Computed values

tetragonal (P42/nmc) HfO2 with Zr on 75% of the cation sites, with the dopants filling adjacent cation planes in turn, normal to the polar phase's b axis, stress-free, Zr24Hf8O64 cell by LDA (remark: the same calculation in r2SCAN+rVV10 missed its lab check) -> energy referenced to the polar Pca21 structure 24.6 meV per formula unit
germanium-doped tetragonal ZrO2 (P42/nmc) with 3.12% of cation sites taken by Ge and 1.56% of O sites empty without charge compensation, stress-free, Zr31GeO63 SQS supercell, one configuration by HSE06 on r2SCAN+rVV10 geometries (remark: the same calculation in r2SCAN+rVV10 missed its lab check) -> energy referenced to the polar Pca21 structure 13.9 meV per formula unit
monoclinic (P21/c) ZrO2 with Lu on 3.12% of the cation sites and Nb on 3.12% of the cation sites, stress-free, one quasi-random Zr30LuNbO64 cell by PBEsol (remark: not checked against measurements) -> energy referenced to the polar Pca21 structure -51.2 meV per formula unit
antipolar Pbca phase of ZrO2 with Gd and Ta substituted on 3.12% and 3.12% of the cation sites, respectively, stress-free, Zr30GdTaO64 SQS supercell, one configuration by PBEsol (remark: not checked against measurements) -> energy referenced to the polar Pca21 structure -11.8 meV per formula unit
cerium-doped Hf0.5Zr0.5O2, orthorhombic, space group Pbcn (No. 60), 3.12% cation-site doping, stress-free, Zr16Hf15CeO64 SQS supercell, one configuration by PBEsol (remark: not checked against measurements) -> energy referenced to the polar Pca21 structure 84.9 meV per formula unit
t-phase (P42/nmc) Hf0.5Zr0.5O2 with La and Ce dopants on 12.5% and 6.25% of the cation sites and compensating vacancies on 3.12% of the O sublattice, stress-free, Hf13Zr13La4Ce2O62 SQS supercell, one configuration by PBEsol (remark: the same calculation in r2SCAN+rVV10 missed its lab check; the polar phase is strongly distorted; the tetragonal cell is distorted, and is tetragonal only on average) -> energy referenced to the polar Pca21 structure -13.3 meV per formula unit
m-phase ZrO2 (P21/c) containing yttrium at 12.5% and molybdenum at 6.25% of all cations, stress-free, Zr26Y4Mo2O64 SQS supercell, one configuration by r2SCAN+rVV10 (remark: not checked against measurements) -> energy referenced to the polar Pca21 structure -20.7 meV per formula unit
t-phase (P42/nmc) ZrO2 with Al and Ga dopants on 3.12% and 3.12% of the cation sites and compensating vacancies on 1.56% of the O sublattice, stress-free, Zr30AlGaO63 SQS supercell, one configuration by PBEsol (remark: the same calculation in r2SCAN+rVV10 missed its lab check) -> energy referenced to the polar Pca21 structure -5.1 meV per formula unit